crystal; system; method; remark; result
isolated system of one neutral aluminum atom and one neutral phosphorus atom; lowest-energy state found, with respect to the isolated atoms; scalar-relativistic CCSD(T); not checked against measurements; "interatomic potential energy U(r) at r = 0.9 Å 75.86 eV; interatomic potential energy U(r) at r = 1 Å 51.53 eV; interatomic potential energy U(r) at r = 1.1 Å 35.48 eV; interatomic potential energy U(r) at r = 1.2 Å 24.20 eV; interatomic potential energy U(r) at r = 1.3 Å 15.97 eV; interatomic potential energy U(r) at r = 1.4 Å 9.945 eV"
isolated system of one neutral krypton atom and one neutral cadmium atom; lowest-energy state found, with respect to the isolated atoms; scalar-relativistic MP2; not checked against measurements; "interatomic potential energy U(r) at r = 2.8 Å 0.464 eV; interatomic potential energy U(r) at r = 3 Å 0.241 eV; interatomic potential energy U(r) at r = 3.25 Å 0.092 eV; interatomic potential energy U(r) at r = 3.5 Å 0.021 eV"
isolated system of one neutral oxygen atom and one neutral tellurium atom; lowest-energy state found, with respect to the isolated atoms; scalar-relativistic MP2; not checked against measurements; "interatomic potential energy U(r) at r = 0.5 Å 848.6 eV; interatomic potential energy U(r) at r = 0.6 Å 477.8 eV; interatomic potential energy U(r) at r = 0.7 Å 284.0 eV; interatomic potential energy U(r) at r = 0.8 Å 177.4 eV; interatomic potential energy U(r) at r = 0.9 Å 113.0 eV; interatomic potential energy U(r) at r = 1 Å 68.42 eV"
isolated system of one neutral lithium atom and one neutral carbon atom; lowest-energy state found, with respect to the isolated atoms; scalar-relativistic PBE0; not checked against measurements; "interatomic potential energy U(r) at r = 0.25 Å 341.9 eV; interatomic potential energy U(r) at r = 0.3 Å 230.8 eV; interatomic potential energy U(r) at r = 0.35 Å 159.8 eV; interatomic potential energy U(r) at r = 0.4 Å 113.3 eV; interatomic potential energy U(r) at r = 0.45 Å 82.20 eV; interatomic potential energy U(r) at r = 0.5 Å 61.01 eV"
isolated system of one neutral phosphorus atom and one neutral strontium atom; lowest-energy state found, with respect to the isolated atoms; scalar-relativistic PBE0; not checked against measurements; "interatomic potential energy U(r) at r = 1.8 Å 4.067 eV; interatomic potential energy U(r) at r = 2 Å 0.949 eV; interatomic potential energy U(r) at r = 2.2 Å -0.470 eV; interatomic potential energy U(r) at r = 2.4 Å -1.073 eV"
isolated system of one neutral technetium atom and one neutral platinum atom; lowest-energy state found, with respect to the isolated atoms; scalar-relativistic CCSD(T); "not checked against measurements; lacks spin-orbit coupling, which matters here"; "interatomic potential energy U(r) at r = 1.2 Å 92.57 eV; interatomic potential energy U(r) at r = 1.3 Å 56.00 eV; interatomic potential energy U(r) at r = 1.4 Å 33.40 eV; interatomic potential energy U(r) at r = 1.5 Å 19.46 eV; interatomic potential energy U(r) at r = 1.6 Å 10.90 eV; interatomic potential energy U(r) at r = 1.8 Å 2.007 eV"
isolated system of one neutral lanthanum atom and one neutral osmium atom; lowest-energy state found, with respect to the isolated atoms; scalar-relativistic r2SCAN; "not checked against measurements; r2SCAN's free La atom has a configuration that isn't the lowest in CCSD(T); lacks spin-orbit coupling, which matters here"; "interatomic potential energy U(r) at r = 1.1 Å 191.5 eV; interatomic potential energy U(r) at r = 1.2 Å 116.1 eV; interatomic potential energy U(r) at r = 1.3 Å 69.17 eV; interatomic potential energy U(r) at r = 1.4 Å 39.77 eV; interatomic potential energy U(r) at r = 1.5 Å 21.25 eV; interatomic potential energy U(r) at r = 1.6 Å 9.639 eV"
isolated system of one neutral boron atom and one neutral sulfur atom; lowest-energy state found, with respect to the isolated atoms; scalar-relativistic PBE0; not checked against measurements; "interatomic potential energy U(r) at r = 0.3 Å 880.8 eV; interatomic potential energy U(r) at r = 0.35 Å 614.3 eV; interatomic potential energy U(r) at r = 0.4 Å 437.8 eV; interatomic potential energy U(r) at r = 0.45 Å 319.1 eV; interatomic potential energy U(r) at r = 0.5 Å 238.1 eV; interatomic potential energy U(r) at r = 0.6 Å 142.0 eV"
an isolated pair of neutral Li and Be atoms; lowest electronic state found, relative to the separate atoms; scalar-relativistic Hartree-Fock; not checked against measurements; "interatomic potential energy U(r) at r = 1.2 Å 5.440 eV; interatomic potential energy U(r) at r = 1.3 Å 4.418 eV; interatomic potential energy U(r) at r = 1.4 Å 3.622 eV; interatomic potential energy U(r) at r = 1.5 Å 2.805 eV; interatomic potential energy U(r) at r = 1.6 Å 2.107 eV; interatomic potential energy U(r) at r = 1.8 Å 1.192 eV"
isolated system of one neutral vanadium atom and one neutral copper atom; lowest-energy state found, with respect to the isolated atoms; scalar-relativistic r2SCAN; not checked against measurements; "interatomic potential energy U(r) at r = 0.5 Å 1131.5 eV; interatomic potential energy U(r) at r = 0.6 Å 584.3 eV; interatomic potential energy U(r) at r = 0.7 Å 325.4 eV"
an isolated pair of neutral Na and Ni atoms; lowest electronic state found, relative to the separate atoms; scalar-relativistic r2SCAN; not checked against measurements; "interatomic potential energy U(r) at r = 1 Å 46.97 eV; interatomic potential energy U(r) at r = 1.1 Å 28.33 eV; interatomic potential energy U(r) at r = 1.2 Å 17.25 eV; interatomic potential energy U(r) at r = 1.3 Å 10.65 eV; interatomic potential energy U(r) at r = 1.4 Å 6.661 eV; interatomic potential energy U(r) at r = 1.5 Å 4.185 eV"
isolated system of one neutral calcium atom and one neutral rhodium atom; lowest-energy state found, with respect to the isolated atoms; scalar-relativistic r2SCAN; not checked against measurements; "interatomic potential energy U(r) at r = 1.2 Å 39.58 eV; interatomic potential energy U(r) at r = 1.3 Å 22.96 eV; interatomic potential energy U(r) at r = 1.4 Å 12.41 eV; interatomic potential energy U(r) at r = 1.5 Å 5.863 eV; interatomic potential energy U(r) at r = 1.6 Å 1.930 eV; interatomic potential energy U(r) at r = 1.8 Å -1.523 eV"